DFT results

titanium atom in place of aluminum at the Σ5 [001](210) symmetric tilt grain boundary in L12 Al3Sc, substitutional at an Al site 2.9 Å from the GB plane, one solute per 1.12 nm² | r²SCAN (remark: not checked against measurements) | E_seg relative to a substitutional site in bulk Al3Sc (negative if bound): -0.43 eV